{"compound": "monoclinic NaLaPt2O6", "space_group": "P2_1/m, No. 11", "method": "HSE06 with independent particles, at long wavelengths", "long-wave birefringence by independent particles on HSE06's bands": 0.171, "long-wave refractive index by independent particles on HSE06's bands": 2.37}
{"compound": "SrZrSe3", "space_group": "Pnma", "method": "HSE06 with independent particles, at long wavelengths", "long-wave birefringence by independent particles on HSE06's bands": 0.181, "long-wave refractive index by independent particles on HSE06's bands": 2.80}
{"compound": "tetragonal Zn2SiO4", "space_group": "I-42d, No. 122", "method": "HSE06 with independent particles, at long wavelengths", "long-wave birefringence by independent particles on HSE06's bands": 0.014, "long-wave refractive index by independent particles on HSE06's bands": 1.70, "experimental value": "Zn2SiO4 (rhombohedral, R-3): size of the birefringence = 0.02; Zn2SiO4 (willemite, R-3): refractive index = 1.7 (at 589 nm)"}
{"compound": "monoclinic Li3LuAt6", "space_group": "C2, No. 5", "method": "HSE06 with independent particles, at long wavelengths", "long-wave birefringence by independent particles on HSE06's bands": 0.015, "long-wave refractive index by independent particles on HSE06's bands": 2.19}
{"compound": "cubic Cs2RbFeF6", "space_group": "Fm-3m, No. 225", "method": "HSE06 with independent particles, at long wavelengths", "long-wave birefringence by independent particles on HSE06's bands": 0.000, "long-wave refractive index by independent particles on HSE06's bands": 1.51}
{"compound": "CsGe8H", "space_group": "P21/m", "method": "HSE06 with independent particles, at long wavelengths", "long-wave birefringence by independent particles on HSE06's bands": 0.201, "long-wave refractive index by independent particles on HSE06's bands": 3.48}
{"compound": "Ag2MgF8", "space_group": "P4/mcc", "method": "HSE06 with independent particles, at long wavelengths", "long-wave birefringence by independent particles on HSE06's bands": 0.166, "long-wave refractive index by independent particles on HSE06's bands": 1.74}
{"compound": "triclinic AgMgF5", "space_group": "P-1, No. 2", "method": "HSE06 with independent particles, at long wavelengths", "long-wave birefringence by independent particles on HSE06's bands": 0.364, "long-wave refractive index by independent particles on HSE06's bands": 1.65}
{"compound": "rhombohedral YCr(BO3)2", "space_group": "R-3, No. 148", "method": "HSE06 with independent particles, at long wavelengths", "long-wave birefringence by independent particles on HSE06's bands": 0.072, "long-wave refractive index by independent particles on HSE06's bands": 1.82}